DFT results

[DFT-PBEsol] Ta4NiIr7 (space group C2/m), -2% biaxial strain in the (001) plane: softest optical mode frequency at q = 0 (negative if unstable) = 58.19 1/cm
[DFT-PBEsol] Lu1 Mn2 Sb2 (space group P-3m1, No. 164): bulk modulus = 67 GPa
[DFT-r2SCAN] ZrScRu2Co4C2 (space group I4/mmm): crystal density = 8.315 g/cm³, ⟨d_NN⟩ = 2.102 angstrom, lattice parameter a = 5.445 angstrom, c-axis lattice parameter = 8.056 angstrom, mean bond length at the Sc site for 12-fold coordination = 2.765 angstrom, mean bond length at the Zr site for 12-fold coordination = 2.765 angstrom
[rev-vdW-DF2] NbAu (space group P4/nmm): mean atomic volume = 17.7 Å³/atom